La₁₁Co₄Ge₆ (space group C2/m) / DFT-r2SCAN / volume per atom 26.6 Å3/atom